Computed values

| compound | system | functional | net Bader charge of the reacting Cu atom at the TS [e] | net Bader charge of the reacting C atom at the TS [e] | net Bader charge of the reacting H atom at the TS [e] |
|---|---|---|---|---|---|
| pristine Cu(111) | reaction Hf(NMe2)4 → C8H23HfN4* + H* (by C-H scission; Hf(NMe2)4 = tetrakis(dimethylamido)hafnium) at a full inhibitor layer of butanethiol (bound by BuSH → C4H9S* + ½ H2; 6.1 per nm²), less one molecule per cell,, 1.48 nm² cell | r2SCAN+rVV10 | 0.21 | 0.52 | -0.26 |